Computed values

When Ga2In3AsSb4 (R3m) is calculated with SOGGA, the lowest ω_opt(Γ) (< 0 if imaginary) is 25.54 cm-1.